First-principles data

We ran transition-state theory on rev-vdW-DF2//r2SCAN+rVV10 on the reaction SiH4(g) → SiH3* + H* (dissociative adsorption) at the two atoms of one dimer (bare Si and bare Si) on adsorbate-free Si(001)-2×1 with one Sn atom on the nearest crystallographically similar top site not bonded to the site (2.36 nm² slab cell) (remark: r2SCAN+rVV10 missed its lab check on barriers) and found that its log k (base 10, s⁻¹) referenced to the adsorbed state, T = 800 °C is 10.5. We ran transition-state theory on ωB97M-V//r2SCAN+rVV10 with a CCSD(T) cluster correction on the reaction H* + H* → H2(g) (recombinative desorption) at the two atoms of one dimer (Si-H and Ge-H) on Si(001)-2x1:H (2.36 nm² slab cell) (remark: r2SCAN+rVV10 missed its lab check on barriers; a higher saddle may lie on the way; other bonds change too; the surface rearranged as it relaxed) and found that its log10 of the rate constant in s⁻¹ at 400 °C is -5.1, its log10 of the rate constant in s⁻¹ at 600 °C is -0.8, its log10 of the rate constant in s⁻¹ at 800 °C is 1.9 and its log10 of the rate constant in s⁻¹ at 1000 °C is 3.7. When the reaction Sb(CH3)3(g) → Sb(CH3)2* + CH3* (dissociative adsorption) at two bonded surface atoms (bare Si and bare Si) on H/Si(110) surface, H-covered everywhere but the reaction site (1.25 nm² slab cell) is calculated with transition-state theory on r2SCAN+rVV10 (remark: this method missed its lab check on barriers), the log k (base 10, s⁻¹) referenced to the adsorbed state, T = 400 °C is 3.1, the log k (base 10, s⁻¹) referenced to the adsorbed state, T = 600 °C is 5.8, the log k (base 10, s⁻¹) referenced to the adsorbed state, T = 800 °C is 7.5 and the log k (base 10, s⁻¹) referenced to the adsorbed state, T = 1000 °C is 8.7. When the ligand transfer F* + Si(CH3)4 → CH3* + SiF(CH3)3, which hands CH3 to a top Si atom (originally bonded to 3 O and 1 F) on α-cristobalite SiO2(101) with 4.9 F per nm² (1.63 nm² cell) is calculated with transition-state theory on HSE06-D3(BJ)//r2SCAN+rVV10 (remark: r2SCAN+rVV10 missed its lab check on barriers), the common logarithm of the elementary-step rate constant in s⁻¹ at 150 °C, referenced to the adsorbed state is -18.6, the common logarithm of the elementary-step rate constant in s⁻¹ at 250 °C, referenced to the adsorbed state is -12.8 and the common logarithm of the elementary-step rate constant in s⁻¹ at 350 °C, referenced to the adsorbed state is -8.8. When the reaction O-InMe2* + H2O → O-InMe(OH)* + CH4 (co-reactant's ligand exchange; following O-H* + InMe3 → O-InMe2* + CH4; the grafted In is bonded to one O and one OH of the surface) on hydroxylated bixbyite In2O3(111), with 3.4 bridging OH per nm² (1.78 nm² cell) is calculated with transition-state theory on ωB97M-V//r2SCAN+rVV10 (remark: r2SCAN+rVV10 missed its lab check on barriers; a higher saddle may lie on the way; the barrier may be largely the molecule's release from another site), the log k (base 10, s⁻¹) referenced to the adsorbed state, T = 400 °C is 1.8. When the reaction CH3* + H* → CH4(g) (recombinative desorption) at two neighbouring top atoms (B-CH3 and Ga-H) on GaN(0001) surface with spectator H adatoms away from the reaction site (3/4 ML H, 1.05 nm² supercell) is calculated with transition-state theory on HSE06-D3(BJ)//r2SCAN+rVV10 (remark: r2SCAN+rVV10 missed its lab check on barriers), the log10(k/s⁻¹) from an intermediate at 700 °C is 0.8, the log10(k/s⁻¹) from an intermediate at 900 °C is 3.0 and the log10(k/s⁻¹) from an intermediate at 1100 °C is 4.5. When the reaction SiHCl3(g) → SiHCl2* + Cl* (dissociative adsorption) at the two atoms of one dimer (bare Si and bare Si) on (001)-(2×1) surface of Si0.75Ge0.25, hydrogen-terminated away from the reaction site (2.41 nm² slab cell) is calculated with transition-state theory on rev-vdW-DF2//r2SCAN+rVV10 (remark: r2SCAN+rVV10 missed its lab check on barriers; one random arrangement of the alloy), the log k (base 10, s⁻¹) referenced to the adsorbed state, T = 800 °C is 10.9 and the log k (base 10, s⁻¹) referenced to the adsorbed state, T = 1000 °C is 11.0. We ran transition-state theory on r2SCAN+rVV10 on the reaction Be (adatom) + Ga (top layer) → Be (top layer) + Ga (adatom) (an adatom's exchange into the top layer) on adsorbate-free GaN(10-10) (1.32 nm² slab cell) (remark: not checked against measurements) and found that its log10 of the rate constant in s⁻¹ at 700 °C is 10.6, its log10 of the rate constant in s⁻¹ at 900 °C is 11.0 and its log10 of the rate constant in s⁻¹ at 1100 °C is 11.3. When the reaction Sn (adatom) + Sb (top layer) → Sn (top layer) + Sb (adatom) (an adatom's exchange into the top layer) on clean Si(001)-2×1, with its top layer of Sb (2.36 nm² cell) is calculated with transition-state theory on rev-vdW-DF2//r2SCAN+rVV10 (remark: not checked against measurements; a spin crossing wasn't calculated; the path was followed in a higher electronic state), the log10 of the rate constant in s⁻¹ at 400 °C is 5.1, the log10 of the rate constant in s⁻¹ at 600 °C is 6.8, the log10 of the rate constant in s⁻¹ at 800 °C is 7.9 and the log10 of the rate constant in s⁻¹ at 1000 °C is 8.6. We ran transition-state theory on RPBE//r2SCAN+rVV10 on the ligand transfer F* + AlCl(CH3)2 → Cl* + AlF(CH3)2, which hands Cl to a top Al atom (originally bonded to 6 F) on (01-12) surface of α-AlF3 at its hexacoordinate site (lateral cell area of 1.92 nm²) (remark: r2SCAN+rVV10 missed its lab check on barriers; a higher saddle may lie on the way; a lower path may exist; the products lie above the transition state) and found that its common logarithm of the elementary-step rate constant in s⁻¹ at 150 °C, referenced to the adsorbed state is -2.1, its common logarithm of the elementary-step rate constant in s⁻¹ at 250 °C, referenced to the adsorbed state is 0.7 and its common logarithm of the elementary-step rate constant in s⁻¹ at 350 °C, referenced to the adsorbed state is 2.6. We ran transition-state theory on rev-vdW-DF2//r2SCAN+rVV10 on the etch step *ReCl + *Cl → ReCl2(g) (the Re is an adatom, and takes Cl from the terrace) on (0001) surface of rhenium carrying 3.8 Cl per nm² on the terrace (lateral cell area of 1.05 nm²) (remark: not checked against measurements; a higher saddle may lie on the way; the products lie above the transition state) and found that its log10 of the rate constant for crossing the barrier (in s⁻¹) at 25 °C is 2.9, its log10 of the rate constant for crossing the barrier (in s⁻¹) at 250 °C is 7.2 and its log10 of the rate constant for crossing the barrier (in s⁻¹) at 600 °C is 9.5. When the etch step (*N)3Si(NH2) + HF(g) + NH3(g) → (*N)3SiF + NH3(g) + NH3(g) (HF replacing NH2, with NH3 as the proton's relay) on (10-10)-oriented β-Si3N4 covered by NH2 and NH species at respective areal densities of 4.5 and 4.5 per nm² (periodic slab with a lateral area of 1.32 nm²) is calculated with transition-state theory on HSE06-D3(BJ)//r2SCAN+rVV10 with a CCSD(T) cluster correction (remark: r2SCAN+rVV10 missed its lab check on barriers), the log10 of the rate constant of crossing the barrier in s⁻¹ (from an intermediate, 25 °C) is 0.6, the log10 of the rate constant of crossing the barrier in s⁻¹ (from an intermediate, 250 °C) is 6.5 and the log10 of the rate constant of crossing the barrier in s⁻¹ (from an intermediate, 600 °C) is 9.7. When the reaction AsH2C(CH3)3(g) → AsHC(CH3)3* + H* (dissociative adsorption) at the two atoms of one dimer (bare Ge and bare Ge) on otherwise H-terminated Ge(001)-(2×1) (2.56 nm² slab cell) is calculated with transition-state theory on rev-vdW-DF2//r2SCAN+rVV10 (remark: r2SCAN+rVV10 missed its lab check on barriers), the log k (base 10, s⁻¹) referenced to the adsorbed state, T = 300 °C is 7.9, the log k (base 10, s⁻¹) referenced to the adsorbed state, T = 400 °C is 8.6 and the log k (base 10, s⁻¹) referenced to the adsorbed state, T = 500 °C is 9.2. When the ligand transfer F* + AlCl(CH3)2 → Cl* + AlF(CH3)2, which hands Cl to a top Al atom (originally bonded to 2 O and 2 F) on fluorinated α-Al2O3 (0001) surface with an F coverage of 10.2 nm⁻² (lateral cell area of 1.37 nm²) is calculated with transition-state theory on rev-vdW-DF2//r2SCAN+rVV10 (remark: r2SCAN+rVV10 missed its lab check on barriers; a higher saddle may lie on the way; a lower path may exist; the products lie above the transition state; the starting site has a lower form), the common logarithm of the elementary-step rate constant in s⁻¹ at 150 °C, referenced to the adsorbed state is 10.6, the common logarithm of the elementary-step rate constant in s⁻¹ at 250 °C, referenced to the adsorbed state is 10.9 and the common logarithm of the elementary-step rate constant in s⁻¹ at 350 °C, referenced to the adsorbed state is 11.1. We ran transition-state theory on HSE06-D3(BJ)//r2SCAN+rVV10 with a ωB97M-V cluster correction on the reaction C2H5* → H* + C2H4(g) (β-hydride elimination; the group's β H atom goes to the Si atom that bore the alkyl) at two bonded surface atoms (Si-C2H5 and C-H) on otherwise H-covered 4H-SiC(11-20) (1.07 nm² slab cell) (remark: not checked against measurements) and found that its log10 of the rate constant in s⁻¹ at 1100 °C is -3.3, its log10 of the rate constant in s⁻¹ at 1350 °C is -0.7 and its log10 of the rate constant in s⁻¹ at 1600 °C is 1.3. When the etch step *W + *F → WF(g) (the W is an adatom, and takes F from the terrace) on (110) surface of tungsten carrying 0.9 F per nm² on the terrace (lateral cell area of 1.13 nm²) is calculated with transition-state theory on rev-vdW-DF2//r2SCAN+rVV10 (remark: not checked against measurements; a higher saddle may lie on the way; the products lie above the transition state; the saddle may be that of another motion), the log10 of the rate constant for crossing the barrier (in s⁻¹) at 25 °C is 7.3, the log10 of the rate constant for crossing the barrier (in s⁻¹) at 250 °C is 9.7 and the log10 of the rate constant for crossing the barrier (in s⁻¹) at 600 °C is 11.0. When the reaction PH3(g) → PH2* + H* (dissociative adsorption; PH2 goes to the Si atom and H to the Sb atom) at the two atoms of one dimer (bare Si and bare Sb) on clean Si(001) 2×1 (2.36 nm² slab cell) is calculated with transition-state theory on RPBE//r2SCAN+rVV10 (remark: r2SCAN+rVV10 missed its lab check on barriers; the adsorbed state is at another site), the log k (base 10, s⁻¹) referenced to the adsorbed state, T = 400 °C is 3.5, the log k (base 10, s⁻¹) referenced to the adsorbed state, T = 600 °C is 5.6, the log k (base 10, s⁻¹) referenced to the adsorbed state, T = 800 °C is 7.0 and the log k (base 10, s⁻¹) referenced to the adsorbed state, T = 1000 °C is 7.9. When the reaction O-H* + O-Zr(NMe2)3* → (O)2Zr(NMe2)2* + HNMe2 (later ligand exchange; following O-H* + Zr(NMe2)4 → O-Zr(NMe2)3* + HNMe2; the grafted Zr is bonded to two O of the surface) on hydroxylated monoclinic ZrO2(-111), with 4.5 bridging OH per nm² (1.33 nm² cell) is calculated with transition-state theory on rev-vdW-DF2//r2SCAN+rVV10 (remark: r2SCAN+rVV10 missed its lab check on barriers; the products lie above the transition state), the log10 of the rate constant in s⁻¹ at 100 °C is 0.2, the log10 of the rate constant in s⁻¹ at 200 °C is 3.0, the log10 of the rate constant in s⁻¹ at 300 °C is 4.8 and the log10 of the rate constant in s⁻¹ at 400 °C is 6.1. When the reaction H* + H* → H2(g) (recombinative desorption) at two bonded surface atoms (Ga-H and N-H) on otherwise uncovered (10-10) surface of Al0.25Ga0.75N (1.29 nm² slab cell) is calculated with transition-state theory on rev-vdW-DF2//r2SCAN+rVV10 (remark: r2SCAN+rVV10 missed its lab check on barriers; one random arrangement of the alloy), the log10 of the rate constant in s⁻¹ at 700 °C is 1.5, the log10 of the rate constant in s⁻¹ at 900 °C is 3.6 and the log10 of the rate constant in s⁻¹ at 1100 °C is 5.0.